DFT results

## loss of OAc from Ni(OAc)2 to give Ni(OAc) in the gas phase
PBE0-D3(BJ)//ωB97X-D3(BJ) results
remark: not checked against measurements; a ground state's spin is unsure
dissociation energy at 0 K: 4.08 eV

## gas-phase dissociation SiF(NMe2) → SiF + NMe2
ωB97M-V//ωB97X-D3(BJ) results
remark: not checked against measurements
dissociation energy at 0 K: 4.21 eV

## gas-phase dissociation Ru(C6H6)(chd) → Ru(chd) + C6H6, chd: 1,3-cyclohexadiene
B2GP-PLYP-D3(BJ)//ωB97X-D3(BJ) results
remark: not checked against measurements
dissociation energy at 0 K: 3.49 eV

## gas-phase dissociation tBuNHNH2 → NHtBu + NH2, parent molecule: tert-butylhydrazine
CCSD(T)//ωB97X-D3(BJ) results
remark: not checked against measurements
dissociation energy at 0 K: 2.68 eV

## gas-phase dissociation HfF3(NMe2) → HfF3 + NMe2
ωB97M-V//ωB97X-D3(BJ) results
remark: not checked against measurements
dissociation energy at 0 K: 4.13 eV

## gas-phase dissociation CF2=CFCH=CH2 → CH2CHCFCF + F, parent molecule: 1,1,2-trifluoro-1,3-butadiene
r2SCAN-D4//ωB97X-D3(BJ) results
remark: not checked against measurements
dissociation energy at 0 K: 5.37 eV

## reaction ZrCl2Br2(g) → ZrCl2Br(g) + Br(g)
PBE0-D3(BJ)//ωB97X-D3(BJ) results
remark: not checked against measurements
dissociation energy at 0 K: 4.20 eV

## loss of NH2 from WF3(NH2) to give WF3 in the gas phase
CCSD(T)//ωB97X-D3(BJ) results
remark: not checked against measurements; a ground state's spin is unsure
dissociation energy at 0 K: 3.81 eV

## the gas-phase dissociation GeO2 → GeO + O
r2SCAN-D4//ωB97X-D3(BJ) results
remark: not checked against measurements
dissociation energy at 0 K: 3.15 eV

## reaction HNO3(g) → NO3(g) + H(g), parent molecule: nitric acid
B2GP-PLYP-D3(BJ)//ωB97X-D3(BJ) results
remark: not checked against measurements
dissociation energy at 0 K: 4.30 eV

## the gas-phase dissociation GeMe2(NH2)2 → GeMe2(NH2) + NH2
r2SCAN-D4//ωB97X-D3(BJ) results
remark: not checked against measurements
dissociation energy at 0 K: 3.46 eV

## reaction MoO2HCl(g) → Mo(O)HCl(g) + O(g)
PBE0-D3(BJ)//ωB97X-D3(BJ) results
remark: not checked against measurements
dissociation energy at 0 K: 6.07 eV

## the gas-phase dissociation Si(OMe)(OEt) → Si(OMe) + OEt
r2SCAN-D4//ωB97X-D3(BJ) results
remark: not checked against measurements; a structure keeps a stray imaginary mode
dissociation energy at 0 K: 4.49 eV

## gas-phase fragmentation of Al(PH3) into atomic aluminum and PH3
B2GP-PLYP-D3(BJ)//ωB97X-D3(BJ) results
remark: not checked against measurements
dissociation energy at 0 K: 0.31 eV

## gas-phase dissociation CpH → C5H5 (SMILES [C]1=CCC=C1) + H, parent molecule: cyclopentadiene
PBE0-D3(BJ)//ωB97X-D3(BJ) results
remark: not checked against measurements
dissociation energy at 0 K: 4.79 eV

## reaction HCHO(g) → HCO(g) + H(g)
CCSD(T)//ωB97X-D3(BJ) results
remark: not checked against measurements
dissociation energy at 0 K: 3.73 eV